{"compound": "orthorhombic Ba6Sr2MgCa3", "space_group": "Imm2, #44", "system": "ε = +1.5% along [100], all other strain components zero", "method": "HSE06", "calculated band gap E_g [eV]": 0.00}
{"compound": "SrO2", "space_group": "Cmcm", "method": "AM05", "mean electronic dielectric constant ε_∞": 2.815, "orientationally averaged refractive index in the long-wavelength limit": 1.678}
{"compound": "trigonal HgZn7S6Te2", "space_group": "P3m1, #156", "system": "(0001) in-plane biaxial strain of +3%", "method": "PET-OMat-S+D3(BJ) (machine-learned potential)", "average volume per atom [Å^3/atom]": 23.2}
{"compound": "trigonal Ba2NiPdO6", "space_group": "P3m1, #156", "method": "v2-sregTM", "remark": "doubtful", "harmonic mean of the directional hole effective masses [m_e]": 2.211}
{"compound": "2H delafossite CuAlO2", "system": "ε_[1-100] = -3%, uniaxial", "method": "DD-RSH-CAM", "calculated min. direct gap [eV]": 4.979}
{"compound": "cubic YLaIrZn", "space_group": "F-43m, #216", "method": "MACE-MPA-0 (machine-learned potential)", "E_form [eV/atom]": -0.53}
{"compound": "GaAl2N3", "space_group": "Immm", "system": "+1.5% biaxial strain in the (010) plane", "method": "r2SCAN", "distance from Ga to its farthest first-shell neighbor [angstrom]": 2.120, "lattice strain Δd/d_0 of the (010) planes [%]": -1.241}
{"compound": "orthorhombic MoP2", "space_group": "Cmc2_1, #36", "method": "PET-MAD-S 1.6 (machine-learned potential)", "min. optical phonon freq. at Γ (imag. as negative) [cm-1]": 198.6}
{"compound": "zinc blende BeS", "system": "(110) in-plane biaxial strain of -1.5%", "method": "PBEsol", "elastic strain energy [meV/atom]": 4.819, "mean in-plane stress σ_∥ (positive = tensile) [GPa]": -3.431}
{"compound": "tetragonal Ba2IrH5", "space_group": "I4mm, #107", "method": "MS1", "E_form [eV/atom]": -0.60}
{"compound": "tetragonal GaAl6P7", "space_group": "I-4m2, #119", "method": "r2SCAN", "volumetric mass density [g/cm³]": 2.592, "average nearest-neighbor distance [angstrom]": 2.371, "a-axis lattice constant [angstrom]": 3.874, "c-axis lattice parameter [angstrom]": 38.29, "average of the 4 shortest interatomic distances from the P site [angstrom]": 2.371}
{"compound": "Al2S2Se", "space_group": "I41md", "method": "sX-LDA", "calculated band gap E_g [eV]": 3.40}
{"compound": "trigonal Mg4Zn2S3Se3", "space_group": "P3m1, #156", "method": "r2SCAN", "elastic stiffness coefficient c13 [GPa]": 38.93, "elastic stiffness coefficient c33 [GPa]": 101.4, "elastic stiffness coefficient c44 [GPa]": 17.94, "polycrystalline Poisson's ratio ν (Hill average)": 0.336, "longitudinal sound speed in the polycrystalline material [km/s]": 5.124, "polycrystalline transverse sound velocity [km/s]": 2.544}
{"compound": "monoclinic Ca2SnGeS4", "space_group": "P2/m, #10", "method": "HSE06", "remark": "without LO-TO splitting", "maximum zone-center phonon frequency (no LO-TO splitting) [cm-1]": 266}
{"compound": "tetragonal CuCoP", "space_group": "P4/nmm, #129", "method": "PET-OMat-S (machine-learned potential)", "remark": "doubtful: the cell is unstable against strain in DFT", "Hill shear modulus [GPa]": 29.45, "Hill Young's modulus E_H [GPa]": 83.13, "elastic stiffness coefficient c11 [GPa]": 223.0, "elastic stiffness coefficient c12 [GPa]": 98.41, "elastic stiffness coefficient c13 [GPa]": 119.5, "elastic stiffness coefficient c33 [GPa]": 306.7}
{"compound": "cubic Ba2AlTaO6", "space_group": "Fm-3m, #225", "method": "Hartree-Fock", "average volume per atom [Å^3/atom]": 12.8}
{"compound": "TiV2Ir", "space_group": "F-43m", "method": "SevenNet-0 (machine-learned potential)", "longitudinal sound speed in the polycrystalline material [km/s]": 5.062, "polycrystalline transverse sound velocity [km/s]": 1.778, "Debye temperature from elastic wave velocities [K]": 247.9}
{"compound": "ScZnGaSi", "space_group": "Pmmm", "method": "LDA", "E_form [eV/atom]": -0.47}
{"compound": "rhombohedral Ba3Lu4O9", "space_group": "R-3, #148", "method": "r2SCAN", "electron band mass [m_e]": 0.49}
{"compound": "monoclinic In2PAs", "space_group": "C2/m, #12", "method": "HSE06", "calculated band gap E_g [eV]": 0.90}
{"compound": "orthorhombic Ti4Co3Cu", "space_group": "Pmmm, #47", "system": "+3% [100]/[010] shear strain", "method": "PBEsol", "near-Fermi-level density of states (DOS, window half-width ≈ 0.2 eV) [states/eV per atom]": 1.081, "spin polarization near the Fermi level [%]": 6.61, "largest single-site spin moment (m_max) [μ_B]": 0.352, "elastic strain energy [meV/atom]": 2.480, "shear stress [GPa]": 2.022}
{"compound": "In3Ga2AsSb4", "space_group": "R3m", "system": "-2.25% uniaxial strain along [0001]", "method": "AM05", "calculated band gap E_g [eV]": 0.00}
{"compound": "trigonal K3Ta2BiO9", "space_group": "P-3m1, #164", "method": "PBEsol", "Hill shear modulus [GPa]": 109.5, "Hill Young's modulus E_H [GPa]": 270.1, "elastic stiffness coefficient c11 [GPa]": 307.2, "elastic stiffness coefficient c12 [GPa]": 87.66, "elastic stiffness coefficient c13 [GPa]": 111.2}
{"compound": "normal spinel Mg2SnO4", "method": "mBJ", "calculated band gap E_g [eV]": 3.86}
{"compound": "In3P2Sb", "space_group": "P-4m2", "method": "r2SCAN+SOC", "E_form [eV/atom]": -0.29}
{"compound": "cubic Mg3HgTe4", "space_group": "P-43m, #215", "method": "BLYP", "min. optical phonon freq. at Γ (imag. as negative) [cm-1]": 36.32}
{"compound": "orthorhombic WIr2", "space_group": "Cmcm, #63", "system": "fixed WNi2 cell", "method": "r2SCAN-L", "near-Fermi-level density of states (DOS, window half-width ≈ 0.2 eV) [states/eV per atom]": 0.549}
{"compound": "orthorhombic BaMnO2", "space_group": "Cmcm, #63", "system": "fixed BaCuO2 cell", "method": "PBEsol", "remark": "without LO-TO splitting", "maximum zone-center phonon frequency (no LO-TO splitting) [cm-1]": 592}
{"compound": "cubic LiZrRhSi", "space_group": "F-43m, #216", "method": "PBEsol", "static relative permittivity": 28.1}
{"compound": "tetragonal Fr2RbBiH5F", "space_group": "I4mm, #107", "method": "HSE06", "calculated band gap E_g [eV]": 2.98}
{"compound": "rhombohedral Ru2CoAl4", "space_group": "R-3m, #166", "system": "ε_[11-20] = +1%, uniaxial", "method": "r2SCAN", "c-axis lattice parameter [angstrom]": 19.89, "volumetric mass density [g/cm³]": 6.175, "average nearest-neighbor distance [angstrom]": 2.500, "shortest Co–X distance (X in the first shell) [angstrom]": 2.504, "distance from Co to its farthest first-shell neighbor [angstrom]": 2.564, "mean ε_trans [%]": -0.289}
{"compound": "rhombohedral VTa2N3", "space_group": "R32, #155", "method": "LDA", "E_form [eV/atom]": -1.81}